compound	system	method	remark	lowest stable charge [e]
trigonal YOF	N interstitial	HSE06 hybrid DFT	a lower state may be missing; the guest may have taken a host atom's site; a further charge may be stable; this method missed its lab check	-3